PbZnO2 (lead zinc oxide) (#129), +2% biaxial strain in the (001) plane; DFT (LDA); calculated smallest direct gap 0.810 eV
Sn2Si5Ge7 (Imm2), Imm2 order with 48% unlike pairs; B3LYP; calculated smallest direct gap 1.501 eV